First-principles data

## the reaction CH3CH2CH2C* → CH3CH2CHC* + H* on Rh(100)
harmonic transition-state theory on optB88-vdW//rev-vdW-DF2 results
remark: the same calculation in rev-vdW-DF2 missed its lab check on barriers
log10 of the forward rate constant in s⁻¹ (200 °C): 7.4
log10 of the forward rate constant in s⁻¹ (300 °C): 8.5
log10 of the forward rate constant in s⁻¹ (400 °C): 9.2
log10 of the backward rate constant in s⁻¹ (300 °C, per site at unit coverages): 7.6

## reaction Ir(Me-amd)(CO)2* → Ir(Me-amd)(CO)* + CO* on Ir(111) precovered with 5.0 C2H5 per nm², 1.61 nm² cell, Me-amd: N,N'-dimethylacetamidinate
harmonic transition-state theory on rev-vdW-DF2 results
remark: this method missed its lab check on clean surfaces' barriers; may be too fast, as any rise to the separated fragments isn't counted
log10 of the forward rate constant in s⁻¹ (200 °C): 10.3
log10 of the forward rate constant in s⁻¹ (300 °C): 10.9
log10 of the forward rate constant in s⁻¹ (400 °C): 11.3
log10 of the reaction probability per collision from the gas (300 °C, if the layer doesn't block it): -0.1

## the reaction H2* → 2 H* on Al-terminated Al3Ta(110) precovered with 15.8 Ta per nm², 1.4 nm² cell
harmonic transition-state theory on rev-vdW-DF2 results
remark: this method missed its lab check on clean surfaces' barriers; an adsorbed state may be short-lived; it may split as it lands
log10 of the forward rate constant in s⁻¹ (200 °C): 12.8
log10 of the forward rate constant in s⁻¹ (300 °C): 12.7
log10 of the forward rate constant in s⁻¹ (400 °C): 12.7

## dissociation of adsorbed CH$_{3}$CH$_{2}$CH$_{2}$ into CH$_{3}$CH$_{2}$CH* and H* on Si-terminated Mo$_{5}$Si$_{3}$(110)
harmonic transition-state theory on r2SCAN+rVV10//rev-vdW-DF2 results
remark: the same calculation in rev-vdW-DF2 missed its lab check on barriers; the barrier may be too low, as DFT didn't follow the whole path
log10 of the forward rate constant in s⁻¹ (200 °C): 5.2
log10 of the forward rate constant in s⁻¹ (300 °C): 6.6
log10 of the forward rate constant in s⁻¹ (400 °C): 7.6
log10 of the backward rate constant in s⁻¹ (300 °C, per site at unit coverages): 4.8